First-principles data

MgLi₂ (Fd-3m), +1% biaxial strain parallel to (001) by SevenNet-0 (machine-learned potential) → lowest zone-center optical phonon frequency (negative if imaginary) -26.27 1/cm
ordered In₀.₅Ga₀.₅Sb (P3m1) by DFT-PBE → lowest zone-center optical phonon frequency (negative if imaginary) 32.84 1/cm
LiGa₂ (P6/mmm) by DFT-PBEsol → lowest zone-center optical phonon frequency (negative if imaginary) 64.52 1/cm
PbSi₅C₆ (P31m) by DFT-PBEsol → lowest zone-center optical phonon frequency (negative if imaginary) 156.3 1/cm, one-third of the trace of the high-frequency dielectric tensor 8.496, orientationally averaged refractive index in the long-wavelength limit 2.915, birefringence n∥ − n⊥ relative to the optic axis 0.066
ordered Ga₀.₂Al₀.₈P₀.₂As₀.₈ (R3m), -2% biaxial strain parallel to (0001) by DFT-r2SCAN → lowest zone-center optical phonon frequency (negative if imaginary) 51.97 1/cm
CaSnMoO₆ (P312) by MACE-MPA-0 (machine-learned potential) → lowest zone-center optical phonon frequency (negative if imaginary) 54.79 1/cm
Pb₂ZrGeO₆ (Pmm2) by MACE-MPA-0+D3(BJ) (machine-learned potential) → lowest zone-center optical phonon frequency (negative if imaginary) 22.06 1/cm
tantalum phosphide (P-6m2) by PET-MAD-S 1.6 (machine-learned potential) → lowest zone-center optical phonon frequency (negative if imaginary) 344.5 1/cm
HfVP₂ (Imm2) by MACE-MPA-0 (machine-learned potential) → lowest zone-center optical phonon frequency (negative if imaginary) 139.8 1/cm
ordered Sn₀.₅Ge₀.₅InO₃ (R3) by SevenNet-l3i5 (machine-learned potential) → lowest zone-center optical phonon frequency (negative if imaginary) 91.81 1/cm
AlBN₂ (P-4m2), -1.2% biaxial strain parallel to (001) by DFT (LDA) → lowest zone-center optical phonon frequency (negative if imaginary) 428.1 1/cm, one-third of the trace of the high-frequency dielectric tensor 4.779, orientationally averaged refractive index in the long-wavelength limit 2.186, birefringence n∥ − n⊥ relative to the optic axis 0.024
Cd₃SSe₂ (I-4m2) by DFT-PBEsol → lowest zone-center optical phonon frequency (negative if imaginary) 39.69 1/cm
ordered Si₀.₅Ge₀.₅ (I-4m2), uniaxially strained by +3% along [110] by DFT-r2SCAN → lowest zone-center optical phonon frequency (negative if imaginary) 91.54 1/cm
ordered AlP₀.₅As₀.₅ (P3m1), -4.5% biaxial strain parallel to (11-20) by DFT-r2SCAN → lowest zone-center optical phonon frequency (negative if imaginary) 45.12 1/cm, one-third of the trace of the high-frequency dielectric tensor 7.862, orientationally averaged refractive index in the long-wavelength limit 2.804
ordered Si₀.₅Ge₀.₅O₂ (F-43m) by rigid-ion Morse (force field) → lowest zone-center optical phonon frequency (negative if imaginary) 75.07 1/cm
ordered Zr₀.₅Ti₀.₅O₂ (Cmmm), -0.8% biaxial strain parallel to (100) by rigid-ion Morse (force field) → lowest zone-center optical phonon frequency (negative if imaginary) 173.4 1/cm
VAsF (Cmmm) by MACE-MPA-0 (machine-learned potential) (remark: not the ground state) → lowest zone-center optical phonon frequency (negative if imaginary) -111.3 1/cm
Fe₂CoPd (R3m) by PET-OMat-S (machine-learned potential) → lowest zone-center optical phonon frequency (negative if imaginary) 43.90 1/cm
ordered Sn₀.₅Ge₀.₅C₂ (P3m1) by DFT-r2SCAN → lowest zone-center optical phonon frequency (negative if imaginary) 89.35 1/cm
CsCdI₂Br (Pmmm), uniaxially strained by +1.2% along [010] by DFT (LDA) → lowest zone-center optical phonon frequency (negative if imaginary) 18.60 1/cm
thallium gallium disulfide, nanosheet by DFT-r2SCAN → lowest zone-center optical phonon frequency (negative if imaginary) 49.14 1/cm
rhombohedral germanium telluride, +1% biaxial strain parallel to (0001) by PET-OMat-S (machine-learned potential) → lowest zone-center optical phonon frequency (negative if imaginary) 88.96 1/cm
HfZrO4 (Pc) by DFT-PBEsol → lowest zone-center optical phonon frequency (negative if imaginary) 112.8 1/cm, one-third of the trace of the high-frequency dielectric tensor 5.129, orientationally averaged refractive index in the long-wavelength limit 2.265
YNiBi (F-43m), on the lattice of YPdBi by SevenNet-0 (machine-learned potential) → lowest zone-center optical phonon frequency (negative if imaginary) 105.7 1/cm